Relaxed structures from a DFT study of the etch step (*Ge)(*GeH)2Ge(OCH3) + HF(g) → (*Ge)(*GeH)GeF(OCH3) + *GeH2 (HF breaking the Ge-Ge chain bond) on Ge(110), with one H on each top Ge atom

They can include metastable forms, forms that only their symmetry keeps from distorting, and reference structures, such as a clean host or a free molecule. Many lattices were held, and may come from another functional. Learned potentials proposed many of the starting structures, and made any amorphous part.

A slab (1 C, 1 F, 60 Ge, 27 H and 1 O atoms), relaxed in r2SCAN+rVV10 with the first 24 atoms held:
90
Lattice="11.9997 0 0 0 11.3135 0 0 0 25" pbc="T T F"
H 2 0.518 6
H 6 0.518 6
H 10 0.518 6
H 0 3.724 6
H 4 3.724 6
H 8 3.724 6
H 2 6.175 6
H 6 6.175 6
H 10 6.175 6
H 0 9.381 6
H 4 9.381 6
H 8 9.381 6
Ge 2 1.414 7.253
Ge 6 1.414 7.253
Ge 10 1.414 7.253
Ge 0 2.828 7.253
Ge 4 2.828 7.253
Ge 8 2.828 7.253
Ge 2 7.071 7.253
Ge 6 7.071 7.253
Ge 10 7.071 7.253
Ge 0 8.485 7.253
Ge 4 8.485 7.253
Ge 8 8.485 7.253
Ge 9.996 0.006 9.237
Ge 0.005 4.233 9.235
Ge 7.997 4.241 9.244
Ge 10.008 5.648 9.228
Ge 1.998 5.657 9.238
Ge 5.998 5.658 9.238
Ge 4.003 9.899 9.236
Ge 8.005 9.896 9.247
Ge 11.992 9.908 9.233
Ge 2.004 11.308 9.237
Ge 6.002 11.311 9.239
Ge 4.003 4.236 9.251
Ge 2.01 1.394 11.242
Ge 6.009 1.402 11.249
Ge 9.999 1.407 11.242
Ge 0.015 2.809 11.224
Ge 8.001 2.82 11.243
Ge 1.976 7.106 11.208
Ge 6.003 7.078 11.23
Ge 10.013 7.052 11.223
Ge 3.996 8.489 11.234
Ge 8.021 8.466 11.239
Ge 11.987 8.522 11.242
Ge 3.998 2.819 11.257
Ge 0.027 4.222 13.206
Ge 7.966 4.237 13.234
Ge 3.965 4.3 13.204
Ge 10.018 5.593 13.187
Ge 1.974 5.717 13.2
Ge 5.981 5.669 13.219
Ge 0.006 9.946 13.25
Ge 6.032 11.198 13.178
Ge 2.036 0.034 13.28
Ge 9.986 0.016 13.257
Ge 8.056 9.813 13.281
Ge 3.991 9.869 13.257
Ge 9.985 1.468 15.224
Ge 11.993 2.816 15.191
Ge 5.997 7.045 15.227
Ge 10.053 6.977 15.161
Ge 1.98 7.133 15.203
Ge 4.016 8.463 15.245
Ge 11.969 8.482 15.188
Ge 6.401 0.986 15.309
Ge 2.028 1.48 15.261
Ge 7.977 2.874 15.265
Ge 8.057 8.334 15.251
Ge 3.607 3.324 15.394
H 2.795 4.402 16.128
H 4.917 3.228 16.175
F 4.919 0.877 16.285
O 7.343 11.121 16.27
H 11.985 3.752 16.427
H 10.126 6.072 16.418
H 2.029 0.594 16.525
H 10.051 0.581 16.488
H 7.954 3.773 16.516
H 5.955 6.101 16.456
H 1.909 6.26 16.476
H 4.025 9.384 16.488
H 11.91 9.352 16.469
H 8.205 9.026 16.611
C 7.455 0.064 17.664
H 7.885 1.056 17.863
H 8.13 10.625 18.085
H 6.483 11.307 18.161
